AuMg2 (space group Pnma), neutral antisite gold on the magnesium sublattice (AuMg) (site 1 of 2), 24-site supercell
functional: DFT (r2SCAN)
mean outward displacement of first-shell atoms from the defect site: -0.037 Å
maximum host-atom displacement Δr_max: 0.265 Å

ordered CdS0.375Se0.625 (space group P3m1), neutral cadmium-site vacancy (VCd) (site 5 of 8), 48-site supercell
functional: DFT (r2SCAN)
mean outward displacement of first-shell atoms from the defect site: -0.170 Å
maximum host-atom displacement Δr_max: 0.208 Å

Co5NbRuW (space group Pmm2), neutral tungsten-site vacancy (VW), 32-site supercell
functional: DFT (r2SCAN)
mean outward displacement of first-shell atoms from the defect site: -0.045 Å
maximum host-atom displacement Δr_max: 0.149 Å

AlScTiZr (space group P4/nmm), neutral antisite zirconium on the aluminum sublattice (ZrAl), 32-site supercell
functional: DFT (r2SCAN)
mean outward displacement of first-shell atoms from the defect site: 0.053 Å
maximum host-atom displacement Δr_max: 0.099 Å

C2N5Zr7 (space group P-1), neutral zirconium-site vacancy (VZr) (next to 6 N), 28-site supercell
functional: DFT (r2SCAN)
mean outward displacement of first-shell atoms from the defect site: 0.132 Å
maximum host-atom displacement Δr_max: 0.145 Å

Ni5Si3 (space group P63/mcm), neutral silicon-site vacancy (VSi), 32-site supercell
functional: DFT (r2SCAN)
mean outward displacement of first-shell atoms from the defect site: 0.007 Å
maximum host-atom displacement Δr_max: 0.132 Å

Ba2O8Zr3 (space group C2/m), neutral barium-site vacancy (VBa), 26-site supercell
functional: DFT (r2SCAN)
mean outward displacement of first-shell atoms from the defect site: 0.173 Å
maximum host-atom displacement Δr_max: 0.298 Å

FeMn3P2 (space group Pmc21), neutral manganese-site vacancy (VMn) (15-fold site), 24-site supercell
functional: DFT-PBEsol
mean outward displacement of first-shell atoms from the defect site: -0.006 Å
maximum host-atom displacement Δr_max: 0.102 Å